ordered Hg0.2Zn0.8Se0.6Te0.4 [C2]
functional: HSE06
lattice parameter along the a axis: 4.205 angstrom
b-axis lattice constant: 4.221 angstrom
c-axis lattice parameter: 29.91 angstrom
mass per unit volume: 5.969 g cm⁻³
average nearest-neighbour interatomic distance: 2.544 angstrom
average distance between Hg and its 4 nearest neighbours: 2.730 angstrom

Zr2RuZn intermetallic [P4/mmm], Pt incorporated on the Ru sublattice (PtRu), sublattice concentration 1/8
functional: r²SCAN
lattice parameter along the a axis: 3.286 angstrom
c-axis lattice parameter: 6.647 angstrom
mean dopant-site bond length (CN = 8): 2.861 angstrom
change in average atomic volume: 0.408 %

YScRuAg [P4mm]
functional: HSE06
electronic density of states near the Fermi level (within about 0.2 eV): 0.417 states/eV per atom

A15 niobium-germanium [Pm-3n]
functional: AM05
electronic density of states near the Fermi level (within about 0.4 eV): 1.122 states/eV per atom

PtSSe, Sb incorporated on the Se sublattice (SbSe) (site 2 of 3) in a sheet, sublattice concentration 1/9
functional: HSE06
remark: doubtful: it includes the strain energy of another functional's geometry
substitutional energy: 1.2 eV

Mg3PdZn intermetallic [C2/m], (001) surface, 11.3-Å-thick slab
functional: PBEsol
work function φ: 3.7 eV

Hf2Au3Cu [P4mm]
functional: PET-MAD-S 1.6 (machine-learned potential)
G_VRH: 30.76 GPa
Young's modulus (Voigt–Reuss–Hill average): 86.21 GPa
elastic stiffness coefficient c11: 151.8 GPa
elastic stiffness coefficient c12: 145.6 GPa
elastic stiffness coefficient c13: 119.8 GPa
elastic stiffness coefficient c33: 258.2 GPa

barium copper arsenide BaCu4As2 [R-3m], Si incorporated on the As sublattice (SiAs), sublattice concentration 1/8
functional: BEEF-vdW
remark: doubtful: it includes the strain energy of another functional's geometry
substitutional energy: 0.5 eV